ordered Rb$_{0.6}$Na$_{0.4}$I (space group Immm) by PBEsol => average high-frequency dielectric constant 3.234, long-wavelength refractive index n$_{∞}$ averaged over polarisation directions 1.798